Simulation summary

Sr4CoTaO8 [Cmmm], at 600 K; r2SCAN+U; Λ_median of heat-carrying phonons 20 nm; κ-weighted median phonon speed 3.2 km s⁻¹; median lifetime of the phonons responsible for heat conduction 6.5 ps
Mg3Ta2O8 [Cmce]; DFT-r2SCAN; SOC-corrected cohesive energy 6.33 eV per atom
PtSi [Cmcm]; PBEsol with spin–orbit coupling; ρ (I ∥ a) at room temperature 23 μΩ-cm; ρ (I ∥ b) at room temperature 47 μΩ-cm; electrical resistivity along the c axis at room temperature 19 μΩ-cm [measured: PtSi (Pnma): resistivity 28 μΩ cm, resistivity 30 μΩ cm]
C7H3N2NaO6 [P3121]; r2SCAN+rVV10; Na root mean square displacement (1D RMSD) at 298 K 0.129 Å; C root mean square displacement (1D RMSD) at 298 K 0.132 Å; O root mean square displacement (1D RMSD) at 298 K 0.192 Å; N root mean square displacement (1D RMSD) at 298 K 0.164 Å; H root mean square displacement (1D RMSD) at 298 K 0.204 Å
TiVO4 [C2/m]; r2SCAN+U; dω_max/dP 3.9 cm-1/GPa; mode Grüneisen parameter γ(ω_max) 0.78; lowest Grüneisen parameter among modes from 50 cm-1 upward -1.6; incompressibility 177 GPa
K2MgSn2S6 [C2/m], at T = 300 K; r2SCAN+rVV10; κL along a in a single 100 nm grain 2.1 W m-1 K-1; lattice thermal conductivity along the b axis within a single 100 nm grain 1.9 W m-1 K-1; c-axis lattice thermal conductivity of a single 100 nm grain 1.1 W m-1 K-1
K2CdAu4S4 [Ibam], at T = 300 K; DFT-r2SCAN; 50% quantile of the κL-weighted phonon frequency distribution 19 1/cm; 90% quantile of the κL-weighted phonon frequency distribution 75 1/cm
CsSmGeS4 [P212121]; r2SCAN+rVV10 and r2SCAN; position of the strongest infrared absorption band 236 1/cm; IIR of the strongest band 294 km/mol; total integrated IR intensity 1818 km/mol; frequency of the highest polar LO mode 435 1/cm
SrBiCuS3 [P21/m]; DFT-r2SCAN; vibrational Helmholtz energy A_vib at 50 K 27 meV per atom; vibrational Helmholtz energy A_vib at 100 K 21 meV per atom; vibrational Helmholtz energy A_vib at 200 K -1 meV per atom; vibrational Helmholtz energy A_vib at 298 K -35 meV per atom; vibrational Helmholtz energy A_vib at 600 K -182 meV per atom; vibrational Helmholtz energy A_vib at 1000 K -437 meV per atom
beta-MoB2 [R-3m]; DFT-r2SCAN; median phonon energy weighted by contribution to the resistivity at 77 K 26 meV
B1 ZnO, at T = 300 K; DFT-r2SCAN; lattice thermal conductivity 10 W m-1 K-1; lattice thermal conductivity κl in the absence of isotopic disorder 10 W m-1 K-1; κL at 100 nm grain size 6.3 W m-1 K-1; phononic thermal diffusivity 2.8 mm²/s; CV 3.65 MJ/(m³ K); mode-heat-capacity-weighted average anharmonic linewidth as a percentage of frequency 6.2 [measured: ZnO (wurtzite, P63mc): thermal conductivity 0.54 W/(cm K) (300 K)]
BaCuSb [P63/mmc]; r2SCAN+rVV10; Ba root mean square displacement (1D RMSD) at 0 K 0.040 Å; Cu root mean square displacement (1D RMSD) at 0 K 0.050 Å; Sb root mean square displacement (1D RMSD) at 0 K 0.038 Å